DFT results

alpha-Al2O3 [R-3c], interstitial Cu, net spin 2 μB at charge +3 and 1 μB at charge +2 by DD-r²SCAN (remark: such values missed their lab check) → E<sub>em</sub> for electron capture at q = +3 (vertical, if radiative) 7.05 eV, vertical absorption energy for exciting an electron from the defect at charge +2 to the conduction band 9.76 eV, vertical emission energy for radiative capture of a hole by the defect in charge state +2 0.39 eV, vertical excitation energy from the VBM to the defect level, initial charge state +3 3.10 eV
am-In<sub>2</sub>O<sub>3</sub>, In atom (bonded to 5 O; 3.96 Å from the defect) at an O vacancy (charge +2; the missing O was bonded to 4 In; nearest metals In at 2.1 Å, In at 2.1 Å, In at 2.6 Å, In at 3.0 Å and In at 3.5 Å) by DFT (r2SCAN) (remark: not checked against measurements; a learned potential made the glass; without the cell's charged background, about 0.2 eV higher per unit of positive charge; with the core hole its sign may differ) → In 1s XPS binding energy shift (initial-state approximation) referenced to the mean of all In sites in the defect-free film -0.07 eV, initial-state chemical shift of the In 1s XPS binding energy from the same atom's defect-free value 0.02 eV
amorphous SiO<sub>2</sub> with 1.4 × 10¹⁴ free OH groups/cm², etch step (*O)2SiF2 + Cl2(g) → (*O)SiClF2 + *OCl (Cl2 breaking the Si-O back bond; once the site has reacted with 1 HF), attack on the 1.61 Å bond of the Si with pre-reaction bonds to F (1.58, 1.58 Å) and O (1.59, 1.61 Å), in a cell of 1.45 nm² by transition-state theory on rev-vdW-DF2//r²SCAN+rVV10 (remark: r2SCAN+rVV10 missed its lab check on barriers; a lower path may exist; one patch of a glass that a learned potential made; one site of one small amorphous model; other bonds change too; the surface is metastable, as it has a lower form) → decadic logarithm of the barrier-crossing frequency per vacant site in s⁻¹ from the gas at 1 Torr and 25 °C -35.3, decadic logarithm of the barrier-crossing frequency per vacant site in s⁻¹ from the gas at 1 Torr and 250 °C -19.3, decadic logarithm of the barrier-crossing frequency per vacant site in s⁻¹ from the gas at 1 Torr and 600 °C -10.6, log10(k/s⁻¹) for barrier crossing from the adsorbed state at 25 °C -30.8, log10(k/s⁻¹) for barrier crossing from the adsorbed state at 250 °C -12.6, log10(k/s⁻¹) for barrier crossing from the adsorbed state at 600 °C -2.8
wurtzite GaN [P6<sub>3</sub>mc], Be<sub>Ga</sub>–Be<sub>Ga</sub>, lowest formation energy configuration for each q by DD-r²SCAN (remark: the pair may not be bound; not checked against measurements) → lowest principal value of the elastic dipole tensor for q = -2, E<sub>F</sub> = E<sub>VBM</sub> (positive = expansive) -18.4 eV, middle eigenvalue of the elastic dipole tensor, charge state -2, E<sub>F</sub> at the valence band maximum (positive for lattice expansion) -17.9 eV, most positive principal value of the elastic dipole tensor for charge state -2, Fermi level pinned at the VBM (positive for an expansive defect) -12.1 eV
Si(100)-(2×1)-H phase with all dimers doubly occupied as H–Si–Si–H, band of the C-H stretch of CH2 bonded to two C (mixed with the antisymmetric C-H stretch of CH2 bonded to C and Si; one mode per cell) at the reacting site after the step Si-H* + Si(nPr)Cl3 → Si-Si(nPr)Cl2* + HCl, cell covering 1.2 square nanometres by r²SCAN+rVV10 (remark: not checked against measurements; the product may have lower forms) → integrated IR absorption intensity per cell, polarised along the surface normal 0.2 km/mol
surface step MoOF<sub>4</sub>* + B* → MoOF<sub>3</sub>* + BF* on an Mo(110) slab carrying 23.2 preadsorbed B atoms per nm², 1.12 nm² of surface per periodic cell by RPBE//rev-vdW-DF2 (remark: the barrier may be too high, as the path starts above the reactants' lowest state; the barrier may be too low, as DFT didn't follow the whole path; DFT didn't follow the whole path) → activation energy E<sub>a</sub> (reference: reactants adsorbed separately) 0.69 eV
(10-10)-oriented AlN functionalized with a single NH<sub>2</sub> at every surface Al site and a single H at every surface N site, reaction N-AlH2(NMe3)* + NH3 → N-AlH(NH2)(NMe3)* + H2 (co-reactant's ligand exchange; following N-H* + AlH3(NMe3) → N-AlH2(NMe3)* + H2; the grafted Al is bonded to one N and two NH2 of the surface), calculated in a cell of 0.93 square nanometers by RPBE//r²SCAN+rVV10 (remark: r2SCAN+rVV10 missed its lab check on barriers) → reaction barrier with respect to the adsorbed initial state 0.44 eV, E(TS) − E(separated reactants) 0.54 eV, activation barrier for the reverse reaction, starting from the adsorbed products 0.99 eV, largest energy rise from any state to any later state along the reaction coordinate, including product desorption 0.62 eV
amorphous indium gallium oxide with an atomic In:Ga ratio of 1:5, O atom (bonded to 3 In and 1 Ga; 3.41 Å from the defect) at an O vacancy (charge +2; the missing O was bonded to 1 In and 2 Ga; nearest metals In at 2.3 Å, Ga at 2.5 Å, Ga at 2.9 Å, Ga at 3.1 Å and Ga at 3.3 Å) by HSE06 on r²SCAN geometries (remark: such values missed their lab check; a learned potential made the glass; includes a lasting rearrangement of the glass) → electric quadrupole coupling constant C_Q of the O-17 nucleus 1.69 MHz
gaseous Ru(NH2)Cl3 by PBE0-D3(BJ)//ωB97X-D3(BJ) → E(triplet) − E(singlet) 16.9 kJ/mol
H<sub>3</sub>PO<sub>4</sub>-promoted aqueous Ge-Ge hydrolysis in germanium modeled as the Ge(OH)<sub>3</sub>-GeH<sub>3</sub> cluster, 3 added explicit waters, c(etchant) = 1 mol/L, associative path instead of the lowest path located by PBE0-D3(BJ)/SMD//B3LYP-D4 (remark: this method missed its lab check; ωB97M-V's barriers for Ge and SiGe are far above those from measured etch rates) → ΔG‡(25 °C, largest rise from reactants or any earlier minimum) 161.2 kJ/mol
pristine monoclinic HfO<sub>2</sub>(001), surface Hf atom (bonded to 5 O, and to O of the adsorbate; 1.1 Å below the adsorbate-free surface's top heavy atom; one of 2 alike) beside intact adsorbed RuO4, surface concentration Γ = 0.95 nm⁻² by HSE06 ΔSCF on r²SCAN+rVV10 geometries (remark: its lab check passed, but had no case like this; the surface is metastable, as it has a lower form; a bond of the surface opens; less sure for a transition metal in a compound) → Hf 4f7/2 CLS relative to the substrate component 0.00 eV
a-InGaZnO<sub>4</sub> terminated by OH at an areal density of 6.9 nm⁻², band of the O-H stretch of weakly hydrogen-bonded OH bonded to Ga and In (one mode per cell) at the reacting site before the step O-H* + O-SiH3* → (O)2SiH2* + H2 (earlier: SiH3(NiPr2) binds at O-H and loses NiPr2 as HNiPr2), cell covering 1.2 square nanometres by rev-vdW-DF2 (remark: one small patch, and a learned potential made the glass) → avg. bond length (stretching bonds) 0.979 angstrom
near-interface N_O in an a-Al<sub>2</sub>O<sub>3</sub>/a-InGaZnO<sub>4</sub> stack, a-InGaZnO<sub>4</sub> side, 6.6 Å from interface 2, local coordination 2 Ga + 1 In + 1 Zn by hybrid DFT (HSE06) (remark: one site in one model; its depth differs with its charge; this method missed its lab check) → isotropic N-14 hyperfine coupling constant of the atom with the largest spin density, charge state +2 31.0 MHz
monoclinic ZrO<sub>2</sub> [P2<sub>1</sub>/c], F<sub>O</sub>–Nb<sub>Zr</sub>, charge 0, spin 1, on the O site with 3 Zr at a mean 2.09 Å, about C1 symmetry, nucleus: Zr with 7 O at 2.06 to 2.27 Å, 3.38 Å from the atom with the most spin by hybrid DFT (HSE06) (remark: hardly checked against measurements for such a metal; the isotropic part is numerically unsure by about 3 MHz; the isotropic part lacks core polarization) → isotropic component of the ⁹¹Zr hyperfine tensor -4.00 MHz
zinc-blende GaAs [F-43m], As on Ga's site next to a vacancy of Ga, net spin 1 μB at charge 0 and 0 μB at charge -1 by DD-r²SCAN → offset ΔQ of the potential energy curve minima for charge states 0 and -1 2.96 amu^½ Å, largest single-atom relaxation between charge states 0 and -1 0.20 angstrom
Zn on Al's site near the interface of amorphous Al2O3 on amorphous In3GaZn2O8, 1.3 Å into the amorphous Al2O3 from interface 1, at a site bonded to 4 O by TASK (remark: one site in one model; includes a wider rearrangement of the stack; involves a charge at which the stack's own anions bond to each other; the same calculation in HSE06 missed its lab check) → effective electron correlation energy, U_eff, of the defect in charge state 0 0.44 eV
O vacancy near the SiO<sub>2</sub> interface on the polar faces of 4H-SiC (model 3), 5.6 Å into the amorphous SiO2 from interface 1, the Si face, (0001), of 4H-SiC against SiO2, total charge 0, reaction: Si-Si + H2 → Si-H + H-Si by r²SCAN+rVV10 (remark: one path at one site in one model; may include a change elsewhere in the stack; not checked against measurements) → energy of the reaction-path starting point relative to the neutral site and H<sub>2</sub> at infinite separation -0.12 eV, transition-state energy relative to the isolated neutral site and gas-phase H<sub>2</sub> 1.83 eV, ΔE<sub>FS</sub> vs. neutral site + H<sub>2</sub>(g) -1.47 eV
alpha-Si<sub>3</sub>N<sub>4</sub> [P31c], Al<sub>i</sub> center by DD-RSH-CAM (remark: a lower state may be missing; an unsure finite-size correction; the carriers may be the host's own; a charge may not be stable; this method missed its lab check) → transition level (3-/5-) above E<sub>v</sub> 6.61 eV, transition level (3-/5-) below E<sub>c</sub> 0.65 eV
clausthalite (PbSe), Ru<sub>i</sub> center by r²SCAN+rVV10 (remark: this charge state isn't settled) → Bader charge on Ru for defect charge state q = +3 0.34 e, Bader charge on Ru for defect charge state q = +2 0.27 e, Bader charge on Ru for defect charge state q = +1 0.21 e
a single Co adatom on Ta(110) with Pt in a quarter of its top layer by r²SCAN+rVV10 (remark: this method missed its lab check on metal adatoms; the added element's arrangement is assumed) → E<sub>ads</sub> (vs. isolated atom, negative = bound) -4.468 eV
Si<sub>4</sub>O<sub>5</sub>N<sub>2</sub> film on the Si(001) substrate, Si atom (bonded to 1 H at 1.47 Å, 1 N at 1.71 Å and 2 Si at 2.33 to 2.35 Å; bonded to the added H; 1.2 Å into the Si from the interface) at interstitial H (charge -1; 0.1 Å into the amorphous Si4O5N2 from the interface) in a stack by r²SCAN ΔSCF on HSE06 geometries (remark: atoms' shifts narrowly missed their lab check; one small model of the interface; the frozen core made Si's shifts 12% too large in test molecules) → ΔE<sub>B</sub>(Si 2p) referenced to the mean E<sub>B</sub> inside the Si without the defect 0.12 eV
elementary step Ru(CH3CH(CH2)CH3)Cl3* + H* → RuCl3* + CH3CH(CH3)CH3* over RuAl(110) with mixed Al/Ru termination by RPBE//rev-vdW-DF2 (remark: this method puts whole depositions too far uphill) → ΔE of reaction with adsorbates at infinite separation 0.19 eV
the reaction Ru(cymene)(tmm)* → Ru(CH2C(CH)CH2)(cymene)* + H* on Ru(0001) precovered with 7.5 NH per nm², 1.59 nm² cell, cymene: p-cymene, tmm: trimethylenemethane by rev-vdW-DF2 (remark: the layer has a lower arrangement that the search missed) → C-H separation at the saddle point for the dissociating bond 1.61 angstrom, magnitude of the imaginary frequency at the transition state in the rigid-slab approximation 962 cm⁻¹, net adsorbate charge at the transition state from Bader analysis -0.26 e, change in forward activation energy on including zero-point energy -0.19 eV
wet-etch reaction in which liquid water breaks the Si-Si bond of silicon modeled as a SiH<sub>2</sub>(SiH<sub>3</sub>)-SiH<sub>3</sub> cluster, no-adduct direct mechanism, +1 explicit H2O, neat water by r²SCAN-D4/SMD//B3LYP-D4 (remark: this method missed its lab check; the change with temperature is unreliable) → lg(k/s⁻¹) per bond from Eyring theory in pure H2O at 80 °C -11.0, lg(k/s⁻¹) per bond from Eyring theory in pure H2O at 160 °C -7.8